First-principles data

MgGePSb (R3m, No. 160); PET-OMAD-S (machine-learned potential); ΔHf 0.1 eV per atom
Sc3AlN4 (Cmmm, No. 65); DFT (LDA); length of lattice vector a 6.116 Å; b 8.717 Å; cell parameter along the c axis 3.070 Å; ρ 4.422 g/cm³; mean NN distance 2.147 Å